{"compound": "NH4WO3", "space_group": "P-4m2", "method": "r²SCAN, from the optical spectrum", "Drude plasma frequency [eV]": 5.18}
{"compound": "HgGa2P3H3Te", "space_group": "Cmc2_1", "method": "HSEsol", "calculated minimum direct band gap [eV]": 2.00, "calculated SOC-corrected band gap [eV]": 1.94, "density ρ [g/cc]": 4.80, "decomposition energy (negative if stable) [meV/atom]": 52}